Simulation summary

Within r2SCAN+U shifted to the HSE06 gap, BeMnPaO5 (space group C2/c) is found to have a n(589 nm) at 9° from the a axis of 2.13, a refractive index along the b axis at 589 nm of 2.21 and an index of refraction at 589 nm almost perpendicular to the ab-plane of 2.28.
Ag3F8 (space group P21/c) was studied in r2SCAN shifted to the HSE06 gap, where its n(589 nm) at 6° from the a axis equals 1.77, its refractive index along the b axis at 589 nm equals 2.38 and its index of refraction at 589 nm almost perpendicular to the ab-plane equals 2.47.